First-principles data

At the r²SCAN with half a core hole level, an O atom (of a hydroxyl; neighbours Zn at 1.96 Å (which has 4 O), Zn at 2.02 Å (4 O), Zn at 2.27 Å (4 O); H at 0.990 Å; 0.99 Å from the defect) at interstitial H (charge +1; as a hydroxyl; nearest metals Zn at 2.3 Å, Zn at 2.5 Å, Ga at 2.6 Å, Zn at 2.8 Å and Ga at 2.9 Å) in amorphous ternary oxide containing gallium and zinc in a mole ratio of 1 to 2 (broadened by 1 eV, energy scale aligned to the experimental peak of ZnO) (remark: not checked against measurements; a learned potential made the glass; includes a lasting rearrangement of the glass) shows a peak cross-section of the O K-edge absorption (the only peak) of 1.58 Mb. According to r²SCAN with a full core hole, an O atom (neighbours Ga at 1.86 Å (which has 4 O), In at 2.10 Å (4 O), In at 2.14 Å (5 O)) in underdense amorphous InGaZnO4 of density 5.53 g/cm³ (non-defective cell, melt-quench realization 6, spectrum broadened by 1 eV, photon energies calibrated using the experimental ZnO peak) (remark: not checked against measurements; a learned potential made the glass) has a peak cross-section of the O K-edge absorption (the only peak) of 1.18 Mb. According to LAK with a full core hole on r²SCAN geometries, an O atom (neighbours Ga at 1.83 Å (which has 4 O), Zn at 1.92 Å (3 O), Zn at 1.92 Å (4 O); 2.86 Å from the defect) at an O vacancy (charge 0; the missing O was bonded to 1 Ga and 2 Zn; nearest metals Ga at 1.5 Å, Zn at 1.6 Å, Zn at 1.7 Å, Zn at 3.5 Å and Zn at 3.6 Å) in amorphous ternary oxide containing gallium and zinc in a mole ratio of 1 to 1 (broadened by 1 eV, energy scale aligned to the experimental peak of ZnO) (remark: not checked against measurements; a learned potential made the glass) has a peak cross-section of the O K-edge absorption (1st of 4 peaks) of 0.97 Mb, a peak cross-section of the O K-edge absorption (2nd of 4 peaks) of 0.81 Mb, a peak cross-section of the O K-edge absorption (3rd of 4 peaks) of 0.78 Mb and a peak cross-section of the O K-edge absorption (4th of 4 peaks) of 0.52 Mb. At the r²SCAN with a full core hole level, an O atom (neighbours In at 2.12 Å (which has 5 O), In at 2.13 Å (5 O), In at 2.42 Å (5 O), In at 2.49 Å (6 O); 2.44 Å from the defect) at an O vacancy (charge +2; the missing O was bonded to 4 In; nearest metals In at 2.4 Å, In at 2.4 Å, In at 2.7 Å, In at 2.9 Å and Zn at 3.6 Å) in amorphous ternary oxide containing indium and zinc in a mole ratio of 2 to 1 (broadened by 1 eV, energy scale aligned to the experimental peak of ZnO) (remark: not checked against measurements; a learned potential made the glass) shows a peak cross-section of the O K-edge absorption (1st of 3 peaks) of 0.98 Mb, a peak cross-section of the O K-edge absorption (2nd of 3 peaks) of 0.73 Mb and a peak cross-section of the O K-edge absorption (3rd of 3 peaks) of 0.36 Mb. According to r²SCAN with a full core hole, the mean spectrum of 8 random O atoms in amorphous ternary oxide containing indium and zinc in a mole ratio of 1 to 3 (non-defective cell, melt-quench realization 7, spectrum broadened by 1 eV, photon energies calibrated using the experimental ZnO peak) (remark: not checked against measurements; a learned potential made the glass) has a peak cross-section of the O K-edge absorption (the only peak) of 0.95 Mb. At the r²SCAN with half a core hole level, an O atom (neighbours Zn at 1.89 Å (which has 4 O), In at 2.03 Å (5 O), In at 2.17 Å (6 O)) in amorphous In-Ga-Zn oxide (In:Ga:Zn = 2:2:1) (defect-free, quenched sample 6, 1 eV broadening, energy scale calibrated to ZnO's measured peak) (remark: not checked against measurements; a learned potential made the glass) shows a peak cross-section of the O K-edge absorption (1st of 2 peaks) of 0.83 Mb and a peak cross-section of the O K-edge absorption (2nd of 2 peaks) of 1.21 Mb. At the LAK with a full core hole on r²SCAN geometries level, an O atom (neighbours Zn at 1.97 Å (which has 4 O), Zn at 2.01 Å (5 O), Zn at 2.01 Å (4 O), In at 2.21 Å (5 O)) in amorphous ternary oxide containing indium and zinc in a mole ratio of 1 to 5 (non-defective cell, melt-quench realization 4, spectrum broadened by 1 eV, photon energies calibrated using the experimental ZnO peak) (remark: not checked against measurements; a learned potential made the glass) shows a peak cross-section of the O K-edge absorption (1st of 4 peaks) of 0.82 Mb, a peak cross-section of the O K-edge absorption (2nd of 4 peaks) of 0.83 Mb, a peak cross-section of the O K-edge absorption (3rd of 4 peaks) of 0.64 Mb and a peak cross-section of the O K-edge absorption (4th of 4 peaks) of 0.48 Mb. At the LAK with a full core hole on r²SCAN geometries level, the mean spectrum of 8 random O atoms in amorphous ternary oxide containing indium and zinc in a mole ratio of 1 to 2 (non-defective cell, melt-quench realization 5, spectrum broadened by 1 eV, photon energies calibrated using the experimental ZnO peak) (remark: not checked against measurements; a learned potential made the glass) shows a peak cross-section of the O K-edge absorption (1st of 2 peaks) of 0.86 Mb and a peak cross-section of the O K-edge absorption (2nd of 2 peaks) of 0.73 Mb. At the LAK with a full core hole on r²SCAN geometries level, an O atom (neighbours Ga at 1.83 Å (which has 4 O), Ga at 1.84 Å (4 O), Zn at 1.94 Å (4 O); 2.25 Å from the defect) at an O vacancy (charge 0; the missing O was bonded to 2 Ga and 1 Zn; nearest metals Ga at 1.4 Å, Ga at 1.7 Å, Zn at 2.3 Å, Ga at 3.1 Å and Ga at 3.1 Å) in amorphous ternary oxide containing gallium and zinc in a mole ratio of 2 to 1 (broadened by 1 eV, energy scale aligned to the experimental peak of ZnO) (remark: not checked against measurements; a learned potential made the glass) shows a peak cross-section of the O K-edge absorption (1st of 2 peaks) of 1.13 Mb and a peak cross-section of the O K-edge absorption (2nd of 2 peaks) of 0.44 Mb. According to r²SCAN with half a core hole, an O atom (neighbours In at 2.09 Å (which has 4 O), In at 2.12 Å (5 O), Zn at 2.17 Å (4 O), In at 2.18 Å (5 O); 2.32 Å from the defect) at an O vacancy (charge +2; the missing O was bonded to 2 In, 1 Ga and 1 Zn; nearest metals Ga at 2.1 Å, Zn at 2.4 Å, In at 2.4 Å, In at 2.7 Å and Ga at 3.0 Å) in amorphous 2:1:2 indium-gallium-zinc oxide (broadened by 1 eV, energy scale aligned to the experimental peak of ZnO) (remark: not checked against measurements; a learned potential made the glass; includes a lasting rearrangement of the glass) has a peak cross-section of the O K-edge absorption (1st of 4 peaks) of 1.04 Mb, a peak cross-section of the O K-edge absorption (2nd of 4 peaks) of 1.00 Mb, a peak cross-section of the O K-edge absorption (3rd of 4 peaks) of 0.77 Mb and a peak cross-section of the O K-edge absorption (4th of 4 peaks) of 0.54 Mb. At the r²SCAN with half a core hole level, an O atom (neighbours Zn at 1.88 Å (which has 3 O), Zn at 1.95 Å (5 O), Zn at 2.03 Å (4 O), In at 2.18 Å (5 O)) in amorphous 5:1:6 indium-gallium-zinc oxide (non-defective cell, melt-quench realization 5, spectrum broadened by 1 eV, photon energies calibrated using the experimental ZnO peak) (remark: not checked against measurements; a learned potential made the glass) shows a peak cross-section of the O K-edge absorption (1st of 4 peaks) of 0.60 Mb, a peak cross-section of the O K-edge absorption (2nd of 4 peaks) of 0.96 Mb, a peak cross-section of the O K-edge absorption (3rd of 4 peaks) of 1.03 Mb and a peak cross-section of the O K-edge absorption (4th of 4 peaks) of 0.51 Mb. At the LAK with a full core hole on r²SCAN geometries level, an O atom (neighbours In at 2.15 Å (which has 5 O), In at 2.17 Å (6 O), In at 2.20 Å (6 O), In at 2.24 Å (6 O)) in amorphous 10:1:1 indium-gallium-zinc oxide (non-defective cell, melt-quench realization 7, spectrum broadened by 1 eV, photon energies calibrated using the experimental ZnO peak) (remark: not checked against measurements; a learned potential made the glass) shows a peak cross-section of the O K-edge absorption (1st of 3 peaks) of 1.05 Mb, a peak cross-section of the O K-edge absorption (2nd of 3 peaks) of 0.53 Mb and a peak cross-section of the O K-edge absorption (3rd of 3 peaks) of 0.74 Mb. According to r²SCAN with half a core hole, an O atom (of a hydroxyl; neighbours Zn at 2.06 Å (which has 4 O), In at 2.20 Å (6 O), In at 2.32 Å (6 O); H at 0.983 Å; 0.98 Å from the defect) at interstitial H (charge +1; as a hydroxyl; nearest metals Zn at 2.4 Å, Ga at 2.4 Å, In at 2.6 Å, In at 2.6 Å and In at 2.7 Å) in amorphous 1:2:1 indium-gallium-zinc oxide (broadened by 1 eV, energy scale aligned to the experimental peak of ZnO) (remark: not checked against measurements; a learned potential made the glass) has a peak cross-section of the O K-edge absorption (the only peak) of 1.48 Mb. According to r²SCAN with a full core hole, an O atom (neighbours Zn at 1.93 Å (which has 4 O), Zn at 1.96 Å (5 O), Zn at 1.97 Å (4 O), In at 2.08 Å (5 O)) in amorphous 3:2:1 indium-gallium-zinc oxide (non-defective cell, melt-quench realization 3, spectrum broadened by 1 eV, photon energies calibrated using the experimental ZnO peak) (remark: not checked against measurements; a learned potential made the glass) has a peak cross-section of the O K-edge absorption (1st of 3 peaks) of 1.05 Mb, a peak cross-section of the O K-edge absorption (2nd of 3 peaks) of 0.76 Mb and a peak cross-section of the O K-edge absorption (3rd of 3 peaks) of 0.36 Mb. At the LAK with a full core hole on r²SCAN geometries level, an O atom (neighbours Ga at 1.88 Å (which has 4 O), Ga at 1.93 Å (4 O), In at 2.31 Å (6 O); 2.22 Å from the defect) at an O vacancy (charge +2; the missing O was bonded to 1 Ga and 2 Zn; nearest metals Ga at 2.2 Å, Zn at 2.4 Å, Zn at 2.6 Å, Ga at 3.2 Å and Ga at 3.5 Å) in amorphous In-Ga-Zn oxide (In:Ga:Zn = 1:4:1) (1 eV broadening, energy scale calibrated to ZnO's measured peak) (remark: not checked against measurements; a learned potential made the glass; includes a lasting rearrangement of the glass) shows a peak cross-section of the O K-edge absorption (1st of 3 peaks) of 0.90 Mb, a peak cross-section of the O K-edge absorption (2nd of 3 peaks) of 0.76 Mb and a peak cross-section of the O K-edge absorption (3rd of 3 peaks) of 0.74 Mb. According to LAK with a full core hole on r²SCAN geometries, an O atom (neighbours In at 2.04 Å (which has 5 O), In at 2.12 Å (5 O), In at 2.27 Å (6 O); 3.03 Å from the defect) at an O vacancy (charge +2; the missing O was bonded to 4 In; nearest metals In at 2.6 Å, In at 2.7 Å, In at 2.7 Å, In at 2.8 Å and Zn at 3.4 Å) in amorphous In-Zn oxide (In:Zn = 1:1) (1 eV broadening, energy scale calibrated to ZnO's measured peak) (remark: not checked against measurements; a learned potential made the glass; includes a lasting rearrangement of the glass) has a peak cross-section of the O K-edge absorption (1st of 3 peaks) of 0.89 Mb, a peak cross-section of the O K-edge absorption (2nd of 3 peaks) of 0.62 Mb and a peak cross-section of the O K-edge absorption (3rd of 3 peaks) of 0.62 Mb. At the LAK with a full core hole on r²SCAN geometries level, an O atom (neighbours Ga at 1.83 Å (which has 4 O), Ga at 1.89 Å (5 O), Ga at 1.93 Å (3 O); 3.0 Å from the defect) at an O vacancy (charge 0; the missing O was bonded to 3 Ga; nearest metals Ga at 1.5 Å, Ga at 1.6 Å, Ga at 2.3 Å, Ga at 3.4 Å and Ga at 3.4 Å) in amorphous ternary oxide containing gallium and zinc in a mole ratio of 5 to 1 (broadened by 1 eV, energy scale aligned to the experimental peak of ZnO) (remark: not checked against measurements; a learned potential made the glass) shows a peak cross-section of the O K-edge absorption (1st of 3 peaks) of 1.18 Mb, a peak cross-section of the O K-edge absorption (2nd of 3 peaks) of 0.70 Mb and a peak cross-section of the O K-edge absorption (3rd of 3 peaks) of 0.44 Mb. According to r²SCAN with half a core hole, an O atom (neighbours Ga at 1.83 Å (which has 4 O), Ga at 1.87 Å (4 O), Ga at 1.91 Å (5 O); 3.2 Å from the defect) at an O vacancy (charge +2; the missing O was bonded to 3 Ga; nearest metals Ga at 1.8 Å, Ga at 2.1 Å, Ga at 2.4 Å, Ga at 2.8 Å and Ga at 3.3 Å) in amorphous Ga2O3 (a-Ga2O3) (broadened by 1 eV, energy scale aligned to the experimental peak of ZnO) (remark: not checked against measurements; a learned potential made the glass; the structure isn't a minimum in HSE06; includes a lasting rearrangement of the glass) has a peak cross-section of the O K-edge absorption (1st of 2 peaks) of 1.07 Mb and a peak cross-section of the O K-edge absorption (2nd of 2 peaks) of 1.24 Mb. According to LAK with a full core hole on r²SCAN geometries, an O atom (neighbours Ga at 1.79 Å (which has 4 O), In at 2.02 Å (5 O), In at 2.12 Å (6 O)) in amorphous ternary oxide containing indium and gallium in a mole ratio of 1 to 2 (non-defective cell, melt-quench realization 3, spectrum broadened by 1 eV, photon energies calibrated using the experimental ZnO peak) (remark: not checked against measurements; a learned potential made the glass) has a peak cross-section of the O K-edge absorption (1st of 3 peaks) of 0.95 Mb, a peak cross-section of the O K-edge absorption (2nd of 3 peaks) of 0.68 Mb and a peak cross-section of the O K-edge absorption (3rd of 3 peaks) of 0.88 Mb. According to LAK with a full core hole on r²SCAN geometries, an O atom (neighbours Ga at 1.86 Å (which has 5 O), Ga at 1.89 Å (3 O), In at 2.11 Å (5 O); 2.44 Å from the defect) at an O vacancy (charge 0; the missing O was bonded to 3 Ga; nearest metals Ga at 1.4 Å, Ga at 1.6 Å, Ga at 2.8 Å, Ga at 3.2 Å and Ga at 3.4 Å) in amorphous In-Ga oxide (In:Ga = 1:5) (1 eV broadening, energy scale calibrated to ZnO's measured peak) (remark: not checked against measurements; a learned potential made the glass) has a peak cross-section of the O K-edge absorption (1st of 2 peaks) of 1.12 Mb and a peak cross-section of the O K-edge absorption (2nd of 2 peaks) of 0.67 Mb. At the r²SCAN with half a core hole level, an O atom (neighbours Ga at 1.84 Å (which has 4 O), Zn at 2.01 Å (3 O), Zn at 2.07 Å (4 O), In at 2.23 Å (6 O); 2.29 Å from the defect) at an O vacancy (charge +2; the missing O was bonded to 1 Ga and 2 Zn; nearest metals Zn at 2.0 Å, Ga at 2.4 Å, Zn at 2.7 Å, Zn at 2.8 Å and Ga at 3.3 Å) in amorphous In-Ga-Zn oxide (In:Ga:Zn = 2:1:3) (1 eV broadening, energy scale calibrated to ZnO's measured peak) (remark: not checked against measurements; a learned potential made the glass; includes a lasting rearrangement of the glass) shows a peak cross-section of the O K-edge absorption (1st of 3 peaks) of 0.86 Mb, a peak cross-section of the O K-edge absorption (2nd of 3 peaks) of 1.27 Mb and a peak cross-section of the O K-edge absorption (3rd of 3 peaks) of 0.41 Mb. According to r²SCAN with a full core hole, an O atom (neighbours In at 2.09 Å (which has 6 O), Zn at 2.15 Å (5 O), In at 2.21 Å (6 O), In at 2.29 Å (6 O)) in amorphous In-Ga-Zn oxide (In:Ga:Zn = 3:1:2) (defect-free, quenched sample 7, 1 eV broadening, energy scale calibrated to ZnO's measured peak) (remark: not checked against measurements; a learned potential made the glass) has a peak cross-section of the O K-edge absorption (1st of 2 peaks) of 1.03 Mb and a peak cross-section of the O K-edge absorption (2nd of 2 peaks) of 0.84 Mb. According to r²SCAN with a full core hole, an O atom (neighbours In at 2.06 Å (which has 5 O), In at 2.08 Å (5 O), In at 2.08 Å (5 O); 2.52 Å from the defect) at an O vacancy (charge +2; the missing O was bonded to 4 In; nearest metals In at 2.4 Å, In at 2.4 Å, In at 2.4 Å, In at 2.5 Å and In at 3.1 Å) in amorphous In2O3 (1 eV broadening, energy scale calibrated to ZnO's measured peak) (remark: not checked against measurements; a learned potential made the glass) has a peak cross-section of the O K-edge absorption (1st of 5 peaks) of 0.97 Mb, a peak cross-section of the O K-edge absorption (2nd of 5 peaks) of 0.53 Mb, a peak cross-section of the O K-edge absorption (3rd of 5 peaks) of 0.51 Mb, a peak cross-section of the O K-edge absorption (4th of 5 peaks) of 0.57 Mb and a peak cross-section of the O K-edge absorption (5th of 5 peaks) of 0.52 Mb. According to LAK with a full core hole on r²SCAN geometries, an O atom (neighbours Ga at 1.90 Å (which has 5 O), In at 2.12 Å (5 O), In at 2.18 Å (6 O)) in amorphous ternary oxide containing indium and gallium in a mole ratio of 3 to 1 (non-defective cell, melt-quench realization 8, spectrum broadened by 1 eV, photon energies calibrated using the experimental ZnO peak) (remark: not checked against measurements; a learned potential made the glass) has a peak cross-section of the O K-edge absorption (1st of 4 peaks) of 1.15 Mb, a peak cross-section of the O K-edge absorption (2nd of 4 peaks) of 0.74 Mb, a peak cross-section of the O K-edge absorption (3rd of 4 peaks) of 0.71 Mb and a peak cross-section of the O K-edge absorption (4th of 4 peaks) of 0.38 Mb.